First-principles data

1. ScNbCo2 in P4/mmm: DFT (PBEsol) bulk modulus 133 GPa
2. PdAsS in P213, P substituting for S, 1 in 8: MACE-MPA-0 (machine-learned potential) substitution energy 0.05 eV
3. YMnGeO5 in P-1, Al_Ge, 1/4 substitution: r2SCAN+rVV10 (remark: doubtful: it includes the strain energy of another functional's geometry) substitution energy -2.98 eV
4. MnFeS2 in P-4m2, two-dimensional (2D) nanosheet, 4 layers thick: HSE06+D3(BJ) density of states within about 0.2 eV of the Fermi level 0.331 states/eV per atom, spin polarisation near the Fermi level 98.39 %, largest spin moment on one atom 3.924 μB